Calculated properties

Q: What does DFT (PBE) give for ordered Sn0.5Si0.5O2 [F-43m]?
A: The shear modulus (Hill average) is 21.88 GPa, the Young's modulus (Hill average) is 61.36 GPa, the elastic constant C11 is 119.1 GPa, the elastic constant C12 is 97.31 GPa and the elastic constant C44 is 34.75 GPa.

Q: What does DFT-LDA give for Ge6SiC5 [Cm] (at 4 GPa)?
A: The calculated band gap is 0.00 eV.

Task: estimate the rSCAN result for Hf2VC3 [P21/m] (remark: doubtful: it includes the strain energy of another functional's geometry).
Answer: energy relative to the P2/m order -33.17 meV/atom

Task: estimate the r2SCAN meta-GGA result for YHg [Pm-3m].
Answer: density of states within about 0.2 eV of the Fermi level 0.737 states/eV per atom, mean Fermi velocity 4.977 10⁵ m/s, shear modulus (Hill average) 31.56 GPa, Young's modulus (Hill average) 82.85 GPa, elastic constant C11 101.8 GPa and elastic constant C12 59.56 GPa

Q: What does PBE+D3(BJ) give for ZnGeN2 [R3m] (constrained to the ZnSiN2 lattice)?
A: The mean distance to the nearest neighbour is 1.827 Å and the mean distance from the Ge site to its first shell of neighbours is 1.745 Å.

Task: estimate the DFT-LDA result for Pd2AuHg [Fm-3m].
Answer: density 15.82 g/cm³, mean distance to the nearest neighbour 2.750 Å, lattice constant a 6.352 Å and mean distance from the Hg site to its 8 nearest neighbours 2.750 Å

Q: What does GFN1-xTB (tight binding) give for Ti5TaC6 [C2/m]?
A: The volume is 9.3 Å³/atom.

Q: What does r2SCAN meta-GGA give for InAlO3 [R32] (ε_[0001] = +1.5%, uniaxial)?
A: The calculated band gap is 3.22 eV.